First-principles data

Al10TiW [P312] ((0001)-plane biaxial strain: +1.5%, cell clamped out of plane) was studied in SCAN+rVV10, where its electronic DOS in a window of about ±0.4 eV centered on the Fermi energy equals 0.357 states/eV per atom and its spin polarization P close to the Fermi level equals -29.30 %.
Bi2MnO8Pt [Cmmm] was studied in r2SCAN, where its electronic DOS in a window of about ±0.4 eV centered on the Fermi energy equals 0.268 states/eV per atom, its spin polarization P close to the Fermi level equals 2.17 % and its largest local spin magnetic moment μ_spin equals 2.985 Bohr magnetons.